## CuGa₄Pd₃Y₂ (P4̄m2, tetragonal)
r²SCAN results
interband contribution to ε_2 at 3 eV: 5.8
interband contribution to ε_2 at 5 eV: 6.4

## La2PtTe (R-3m)
r2SCAN+rVV10 results
interband contribution to ε_2 at 3 eV: 9.1
interband contribution to ε_2 at 5 eV: 6.9

## Al₂CaIn₂Ir (Pmma, orthorhombic)
r²SCAN results
interband contribution to ε_2 at 0.5 eV: 30
interband contribution to ε_2 at 0.75 eV: 19
interband contribution to ε_2 at 1 eV: 16
interband contribution to ε_2 at 1.25 eV: 10
interband contribution to ε_2 at 1.5 eV: 16
interband contribution to ε_2 at 2 eV: 27

## La6PdSe5 (C2/m)
r2SCAN+rVV10 results
interband contribution to ε_2 at 0.5 eV: 53
interband contribution to ε_2 at 0.75 eV: 46
interband contribution to ε_2 at 1 eV: 36
interband contribution to ε_2 at 1.25 eV: 16
interband contribution to ε_2 at 1.5 eV: 6.8
interband contribution to ε_2 at 2 eV: 2.8

## orthorhombic PdSnYb
r²SCAN results
interband contribution to ε_2 at 3 eV: 9.7
interband contribution to ε_2 at 5 eV: 7.2

## Sr2Pd2Ga (Fdd2)
r²SCAN results
interband contribution to ε_2 at 0.5 eV: 71
interband contribution to ε_2 at 0.75 eV: 51
interband contribution to ε_2 at 1 eV: 38
interband contribution to ε_2 at 1.25 eV: 29
interband contribution to ε_2 at 1.5 eV: 19
interband contribution to ε_2 at 2 eV: 11

## AlAu₆Ge₂ (C2/m, monoclinic)
r²SCAN results
interband contribution to ε_2 at 3 eV: 10
interband contribution to ε_2 at 5 eV: 5.3

## Al₂InY (P4/mmm, tetragonal)
r²SCAN results
interband contribution to ε_2 at 0.5 eV: 10
interband contribution to ε_2 at 0.75 eV: 7.7
interband contribution to ε_2 at 1 eV: 13
interband contribution to ε_2 at 1.25 eV: 17
interband contribution to ε_2 at 1.5 eV: 29
interband contribution to ε_2 at 2 eV: 42

## Te₄Zr₃ (C2/m, monoclinic)
r2SCAN+rVV10 results
interband contribution to ε_2 at 0.5 eV: 34
interband contribution to ε_2 at 0.75 eV: 38
interband contribution to ε_2 at 1 eV: 21
interband contribution to ε_2 at 1.25 eV: 11
interband contribution to ε_2 at 1.5 eV: 7.7
interband contribution to ε_2 at 2 eV: 7.1

## InMg₂Rh (P4/mmm, tetragonal)
r²SCAN results
interband contribution to ε_2 at 0.5 eV: 41
interband contribution to ε_2 at 0.75 eV: 55
interband contribution to ε_2 at 1 eV: 45
interband contribution to ε_2 at 1.25 eV: 26
interband contribution to ε_2 at 1.5 eV: 22
interband contribution to ε_2 at 2 eV: 15

## Fe₂SnV (Fm3̄m, cubic)
r²SCAN results
interband contribution to ε_2 at 3 eV: 15
interband contribution to ε_2 at 5 eV: 8.7

## AlInLaY (F4̄3m, cubic)
r²SCAN results
interband contribution to ε_2 at 0.5 eV: 7.6
interband contribution to ε_2 at 0.75 eV: 23
interband contribution to ε_2 at 1 eV: 30
interband contribution to ε_2 at 1.25 eV: 47
interband contribution to ε_2 at 1.5 eV: 42
interband contribution to ε_2 at 2 eV: 25

## Rh₈Ru₂V (C2/m, monoclinic)
r²SCAN results
interband contribution to ε_2 at 3 eV: 19
interband contribution to ε_2 at 5 eV: 4.5

## copper disulfide (R3̄m, rhombohedral)
r²SCAN results
interband contribution to ε_2 at 3 eV: 6.3
interband contribution to ε_2 at 5 eV: 4.2

## Al₂CuV (P4/mmm, tetragonal)
r²SCAN results
interband contribution to ε_2 at 3 eV: 14
interband contribution to ε_2 at 5 eV: 12

## Au₄CaIn (Cmcm, orthorhombic)
r²SCAN results
interband contribution to ε_2 at 3 eV: 7.0
interband contribution to ε_2 at 5 eV: 4.6

## LaPd₂Si (Cmcm, orthorhombic)
r²SCAN results
interband contribution to ε_2 at 3 eV: 9.5
interband contribution to ε_2 at 5 eV: 7.4

## AgSn3Se4 (I4/mmm)
r2SCAN+rVV10 results
interband contribution to ε_2 at 3 eV: 16
interband contribution to ε_2 at 5 eV: 6.6

## Al₄IrRhSr₂ (Amm2, orthorhombic)
r²SCAN results
interband contribution to ε_2 at 0.5 eV: 62
interband contribution to ε_2 at 0.75 eV: 38
interband contribution to ε_2 at 1 eV: 27
interband contribution to ε_2 at 1.25 eV: 22
interband contribution to ε_2 at 1.5 eV: 17
interband contribution to ε_2 at 2 eV: 6.6

## AgEuSb (P6₃/mmc, hexagonal)
r2SCAN+rVV10 results
interband contribution to ε_2 at 3 eV: 13
interband contribution to ε_2 at 5 eV: 8.5

## Ca₂LaZn₄ (Immm, orthorhombic)
r²SCAN results
interband contribution to ε_2 at 3 eV: 3.9
interband contribution to ε_2 at 5 eV: 5.5

## GePTe₂Y₄ (P2/m, monoclinic)
r2SCAN+rVV10 results
interband contribution to ε_2 at 3 eV: 8.5
interband contribution to ε_2 at 5 eV: 10

## Ca₂Ge₄RhZn₃ (P4̄m2, tetragonal)
r²SCAN results
interband contribution to ε_2 at 0.5 eV: 73
interband contribution to ε_2 at 0.75 eV: 35
interband contribution to ε_2 at 1 eV: 35
interband contribution to ε_2 at 1.25 eV: 25
interband contribution to ε_2 at 1.5 eV: 16
interband contribution to ε_2 at 2 eV: 12

## GdPt (Pnma)
r²SCAN results
interband contribution to ε_2 at 0.5 eV: 44
interband contribution to ε_2 at 0.75 eV: 35
interband contribution to ε_2 at 1 eV: 33
interband contribution to ε_2 at 1.25 eV: 26
interband contribution to ε_2 at 1.5 eV: 14
interband contribution to ε_2 at 2 eV: 14

## CoMgPtTi (F4̄3m, cubic)
r²SCAN results
interband contribution to ε_2 at 0.5 eV: 57
interband contribution to ε_2 at 0.75 eV: 19
interband contribution to ε_2 at 1 eV: 13
interband contribution to ε_2 at 1.25 eV: 18
interband contribution to ε_2 at 1.5 eV: 23
interband contribution to ε_2 at 2 eV: 27

## OsPtSc₂ (Fm3̄m, cubic)
r²SCAN results
interband contribution to ε_2 at 0.5 eV: 107
interband contribution to ε_2 at 0.75 eV: 118
interband contribution to ε_2 at 1 eV: 63
interband contribution to ε_2 at 1.25 eV: 36
interband contribution to ε_2 at 1.5 eV: 21
interband contribution to ε_2 at 2 eV: 11

## Ca3Au4In (R-3m)
r²SCAN results
interband contribution to ε_2 at 3 eV: 5.7
interband contribution to ε_2 at 5 eV: 4.8

## vanadium disilicide (Fddd, orthorhombic)
r²SCAN results
interband contribution to ε_2 at 0.5 eV: 13
interband contribution to ε_2 at 0.75 eV: 7.6
interband contribution to ε_2 at 1 eV: 11
interband contribution to ε_2 at 1.25 eV: 18
interband contribution to ε_2 at 1.5 eV: 26
interband contribution to ε_2 at 2 eV: 24

## Ca₂Mg₂Pd₁₅ (R3̄m, rhombohedral)
r²SCAN results
interband contribution to ε_2 at 0.5 eV: 94
interband contribution to ε_2 at 0.75 eV: 59
interband contribution to ε_2 at 1 eV: 40
interband contribution to ε_2 at 1.25 eV: 28
interband contribution to ε_2 at 1.5 eV: 22
interband contribution to ε_2 at 2 eV: 16

## Mg5CuAg4 (P4/mmm)
r²SCAN results
interband contribution to ε_2 at 0.5 eV: 18
interband contribution to ε_2 at 0.75 eV: 22
interband contribution to ε_2 at 1 eV: 8.5
interband contribution to ε_2 at 1.25 eV: 8.2
interband contribution to ε_2 at 1.5 eV: 10
interband contribution to ε_2 at 2 eV: 20

## CoO₆Sr₂Ti (P4/mmm, tetragonal)
r2SCAN+U results
interband contribution to ε_2 at 0.5 eV: 3.7
interband contribution to ε_2 at 0.75 eV: 3.2
interband contribution to ε_2 at 1 eV: 3.4
interband contribution to ε_2 at 1.25 eV: 3.9
interband contribution to ε_2 at 1.5 eV: 3.7
interband contribution to ε_2 at 2 eV: 7.9

## Nb₆TaW (Amm2, orthorhombic)
r²SCAN results
interband contribution to ε_2 at 0.5 eV: 43
interband contribution to ε_2 at 0.75 eV: 14
interband contribution to ε_2 at 1 eV: 8.8
interband contribution to ε_2 at 1.25 eV: 9.9
interband contribution to ε_2 at 1.5 eV: 13
interband contribution to ε_2 at 2 eV: 19